First-principles data

r²SCAN predicts that Sr on C's site in 4H-SiC (P63mc) (on the 2a site with 4 Si neighbours at a mean 1.89 Å) (remark: a lower state may be missing; the spin is unsure) has an unpaired electron count at charge +1 of 1 and a Sr local moment for q = +1 (PAW sphere) of 0.19 μB.

r²SCAN gives Cr at an interstitial site in tetragonal zirconia (remark: a lower state may be missing) an unpaired electron count at charge +6 of 0.0, an unpaired electron count at charge +5 of 3, an unpaired electron count at charge +4 of 2, an unpaired electron count at charge +3 of 3, an unpaired electron count at charge +2 of 2 and an unpaired electron count at charge +1 of 1.